{"compound": "SiH3N(CH3)2 adsorbed on a silicon-terminated TaSi2(10-12) slab precovered with 7.9 bromine atoms per nm²", "system": "1.53 nm² cell", "method": "r²SCAN+rVV10//rev-vdW-DF2", "remark": "the layer has a lower arrangement that the search missed; may include a further rebuilding of the surface; a rough estimate, and no saddle; the path's top lies elsewhere", "energy barrier for the molecule to penetrate the adlayer, relative to the gas phase [eV]": 0.91}
{"compound": "reaction 5 MoH2Cp2(g) + 6 SiH2I2(g) → Mo5Si3(s) + 10 CpH(g) + 3 SiI4(g) + 6 H2(g)", "method": "RPBE//rev-vdW-DF2", "remark": "this method missed its lab check, putting depositions too far uphill", "ΔE_elec of reaction [eV]": -3.28, "thermodynamic driving force as ΔG of reaction at 200 °C, each gas at 1 bar [eV]": -8.32, "thermodynamic driving force as ΔG of reaction at 300 °C, each gas at 1 bar [eV]": -9.41, "thermodynamic driving force as ΔG of reaction at 400 °C, each gas at 1 bar [eV]": -10.47}
{"compound": "amorphous SiO2 with a surface OH density of 4.1 nm⁻²", "system": "band of the C-C stretch of CH3 bonded to C (mixed with the N-C stretch of CH2 bonded to C and N; rock of CH3 bonded to C; the lower in wavenumber of 2 such; one mode per cell) at the reacting site before the step O-H* + O-Hf(NEtMe)3* → (O)2Hf(NEtMe)2* + HNEtMe (earlier: Hf(NEtMe)4 binds at O-H and loses NEtMe as HNEtMe), 1.5 nm² cell", "method": "r²SCAN+rVV10", "remark": "one small patch, and a learned potential made the glass", "mean internuclear distance r of the bonds taking part in the stretch [Å]": 1.524, "bond-projected interatomic force constant in Cartesian coordinates [eV/Å²]": 17.7, "proportion of the band due to the named motion [%]": 26}
{"compound": "the aqueous cleavage of the Si-N bond of Si(NHSiH3)2F-NHSiH3 (a cluster model of silicon nitride) by water (helped by H2SO4)", "system": "3 further explicit waters, etchant at 1 mol/L, its parts already together, associative path", "method": "r²SCAN-D4/SMD//B3LYP-D4", "remark": "this method missed its lab check; the change with temperature is unreliable; another of the molecules may react from a side branch more easily; ωB97M-V's Si-N barriers are far below those from measured etch rates", "log10 of the Eyring rate constant per bond (s⁻¹) at 80 °C and 1 M preassociated etchant": 5.9, "log10 of the Eyring rate constant per bond (s⁻¹) at 160 °C and 1 M preassociated etchant": 5.4}
{"compound": "amorphous Ga-Zn oxide (Ga:Zn = 2:1)", "system": "Ga atom (bonded to 5 O at 1.83 to 2.08 Å), defect-free, quenched sample 3", "method": "r2SCAN meta-GGA", "remark": "such values missed their lab check; a learned potential made the glass", "NQCC C_Q for Ga-71 [MHz]": -17.2, "EFG asymmetry parameter η": 0.23}
{"compound": "cubic Y2O3", "space_group": "Ia-3", "system": "Si on Y's site, charge 0, spin 1/2, on the Y site with 6 O at a mean 2.28 Å, about C1 symmetry, nucleus: O with 4 Y at 2.25 to 2.30 Å, 4.2 Å from the atom with the most spin", "method": "HSE06 hybrid DFT", "remark": "this charge is never the stable one", "¹⁷O A_iso [MHz]": -8.24, "¹⁷O anisotropic HFCC A_aniso (A∥ = A_iso + 2A_aniso) [MHz]": -1.83, "¹⁷O CQ [MHz]": -0.82, "EFG asymmetry parameter η": 0.26, "∫(ρ↑ − ρ↓) dV over the atom's Voronoi cell [electrons]": 0.035, "local s-channel spin population (PAW-sphere projection) [electrons]": 0.001}
{"compound": "bixbyite diindium trioxide", "system": "hydrogen–oxygen complex (H_i–O_i), net spin 1 μB at charge +2 and 0 μB at charge +1, in a metastable form at charge +1", "method": "r2SCAN meta-GGA", "remark": "the pair isn't bound at some charges; such values missed their lab check", "1D effective phonon energy ħΩ, charge +2, +2/+1 CCD [meV]": 30, "relaxation energy in charge state +1, from the equilibrium geometry of charge state +2 [eV]": 1.08, "Huang-Rhys parameter for charge state +1, from the relaxed geometry of charge state +2": 27, "1D effective phonon energy ħΩ, charge +1, +2/+1 CCD [meV]": 36}
{"compound": "clean Al(111)", "system": "reaction TiCl4 → TiCl3* + Cl* (dissociative adsorption), 1.10 nm² cell", "method": "r²SCAN+rVV10", "ZPE correction to the reaction energy, separated reactants → product [eV]": -0.01}
{"compound": "MgO", "space_group": "Fm-3m", "system": "Al on Mg's site next to Ti on Mg's site, charge 0, spin 3/2, about C2v symmetry", "method": "HSE06 hybrid DFT", "net unpaired spin on all aluminum atoms combined [electrons]": 0.01, "net unpaired spin on all magnesium atoms combined [electrons]": 0.28, "net unpaired spin on all oxygen atoms combined [electrons]": 0.49, "net unpaired spin on all titanium atoms combined [electrons]": 2.22}
{"compound": "fluorinated m-HfO2(-111) slab with 18.3 F atoms per nm² of surface", "system": "surface Hf atom (bonded to 5 F and 3 O; 2.0 Å below the adsorbate-free surface's top heavy atom) beside intact adsorbed SiMe3(OMe), coverage 0.76 per nm²", "method": "r²SCAN ΔSCF on r²SCAN+rVV10 geometries", "remark": "its lab check passed, but had no case like this; the surface is metastable, as it has a lower form; its calibration, in a metal, may not carry over; a bond of the surface opens; less sure for a transition metal in a compound", "Hf 4f7/2 core ionization energy (relative to the vacuum level of the surface with no adsorbate, calibrated using one experimental peak) [eV]": 24.58}
{"compound": "Ni(tmeda)Cl2 adsorbed on Ni/Si-terminated NiSi(111) precovered with 5.2 Cl per nm²", "system": "1.54 nm² cell, tmeda: tetramethylethylenediamine", "method": "RPBE//rev-vdW-DF2", "remark": "the same calculation in rev-vdW-DF2 missed its lab check on clean surfaces; the layer rearranges into a higher form than its reference, and a lower one may exist; the search may have missed a lower arrangement of the layer; may be bound too weakly, as this method favours another spin", "adsorption energy ΔE_ads (exothermic negative) [eV]": 0.91}
{"compound": "amorphous Ta2O5 with 4.7 OH per nm²", "system": "etch step *Ta + *OH + HBr(g) → *Ta-Br + H2O(g) (HBr turning OH into H2O), at a site with one Ta that starts bonded to O at 1.86, O at 1.90, O at 1.93, O at 1.97, O at 2.16 and O at 2.17 Å, 1.27 nm² cell", "method": "HSE06-D3(BJ)//r²SCAN+rVV10", "remark": "not checked against measurements; a better way to the gas may need less; one patch of a glass that a learned potential made; the surface is metastable, as it has a lower form", "desorption energy E_des of the volatile product [eV]": 0.15}
{"compound": "intermediate in the aqueous cleavage of the Si-H bond of SiH(OH)2-H by HF2⁻", "system": "3 further explicit waters, etchant at 1 mol/L, associative path; at this point: adduct", "method": "B3LYP-D4/C-PCM", "d(Si–H) for the bond to the leaving group [Å]": 1.482, "d(Si–F) of the new bond [Å]": 1.779, "angle subtended at the central atom by the added group and the leaving group [°]": 90}
{"compound": "germanium", "system": "aluminum–aluminum complex (Al_Ge–Al_Ge), net spin 1 μB at charge -1 and 0 μB at charge -2", "method": "DD-r²SCAN + one-dimensional multiphonon theory with HSE06 coupling", "remark": "the pair isn't bound at some charges; the carrier changes its orbital on the way; such values missed their lab check badly, and real capture can be far faster", "direct non-radiative multiphonon capture cross-section for electrons at 300 K, defect initially in charge state -1 [cm²]": 7.7e-18}
{"compound": "HfO2 with the monoclinic P21/c structure and dual cation substitution by Al (12.5%) and Mo (6.25%)", "system": "stress-free, one quasi-random Hf26Al4Mo2O64 cell", "method": "HSE06 hybrid DFT", "remark": "not checked against measurements", "calculated VBM–CBM gap (counting any defect levels) [eV]": 3.39}
{"compound": "WSi2", "space_group": "I4/mmm", "system": "Ir on W's site", "method": "optB86b-vdW on r²SCAN geometries", "remark": "not checked against measurements; may not be converged with the cell's size", "defect formation energy of dissolved Ir, chemical potentials fixed by bulk Ir and bulk W [eV]": 1.17}